Computed values

Q: What does HSE06 give for a Zr<sub>2</sub>NiS<sub>4</sub>(010) slab in Cm, No. 8 (film thickness 5.5 Å)?
A: The surface formation energy is 1.00 J m⁻².

Q: What does r2SCAN give for the (010) surface of SnHg3Se4 in Pmn21 (15.0 Å film)?
A: The electron affinity (EA) is 3.85 eV.

Task: estimate the WC result for the (11-20) surface of Rh3Zn2Sb in P-3m1 (4.3 Å film).
Answer: work function 4.44 eV

Task: estimate the r²SCAN+SOC result for a neutral La-on-Al antisite (site 1 of 3) in La2AgCu3Al4 in P-4m2 (30-atom cell).
Answer: DOS within ~0.4 eV of E<sub>F</sub> 0.573 states/eV per atom